Q: What does r2SCAN+rVV10 on rev-vdW-DF2 geometries give for an ordered monolayer of the carboxylic acid C19H38O2 (R-COOH → RCOO* + H*, R = octadecyl, H* on a surface anion) on clean rutile SnO<sub>2</sub> (110) surface (3.11 molecules per nm², 2 per cell) (remark: this kind of calculation missed its lab check; sensitive to the slab's thickness; such changes were mostly too negative)?
A: The ΔΦ (vacuum level shift, no band bending) is -1.78 eV.

Q: What does harmonic transition-state theory on r2SCAN+rVV10//rev-vdW-DF2 give for PtF<sub>2</sub>* → PtF* + F* on Pt(111) (remark: the same calculation in rev-vdW-DF2 missed its lab check on barriers)?
A: The base-10 logarithm of the forward reaction rate constant in s⁻¹ at 200 °C is 8.5, the base-10 logarithm of the forward reaction rate constant in s⁻¹ at 300 °C is 9.3, the base-10 logarithm of the forward reaction rate constant in s⁻¹ at 400 °C is 9.9 and the log10 of the reverse rate coefficient in s⁻¹ per surface site at 300 °C, for unit coverages of the reacting species is 9.3.